First-principles data

With DFT (r2SCAN), we obtain for Y2Cu3AlGe4 (space group P-4m2) a λ_dip (reflectance) of 420 nm and a R_min at the reflectivity dip of 52 %.
Calculations on La2Ir3ZnAl4 (space group P-4m2, No. 115) with DFT (r2SCAN) yield a λ_dip (reflectance) of 580 nm and a R_min at the reflectivity dip of 52 %.
With DFT (r2SCAN), we obtain for Ni2CuAl2 (space group C2/c, No. 15) a λ_dip (reflectance) of 440 nm and a R_min at the reflectivity dip of 40 %.
Calculations on Sc3IrPd2 (space group Cmmm, No. 65) with DFT (r2SCAN) yield a λ_dip (reflectance) of 420 nm and a R_min at the reflectivity dip of 26 %.